Simulation summary

SiH3(NMe2) adsorbed on Ge(100)-(2×1), with one SH and one H on each dimer, and every SH on the same side of the row (coverage 0.78 per nm², intact) was studied in rev-vdW-DF2//r²SCAN+rVV10 (remark: not checked against measurements; at best metastable, as a reacted form is lower in r2SCAN+rVV10), where its adsorbate binding energy E$_{b}$ (more negative = stronger binding) equals -0.38 eV.